First-principles data

When tetragonal HfSbV (space group I4/mmm, tetragonal) is calculated with r²SCAN, the net moment is 0.00 μB/atom. We ran r2SCAN+U on NaCa2PuF8 (space group I4/mmm) and found that its net moment is 0.42 μB/atom. We ran r2SCAN+rVV10 on trigonal MnS$_8$Ti$_4$ (space group P$\bar{3}$m1, trigonal) and found that its net moment is 0.24 μB/atom. We ran r2SCAN+rVV10 on monoclinic AgPu$_2$Se$_6$Tl$_3$ (space group C2/m, monoclinic) and found that its net moment is 0.00 μB/atom.